Simulation summary

compound  space group  method  static dielectric constant
Cs2PbF6  P-3m1  r²SCAN0  6.8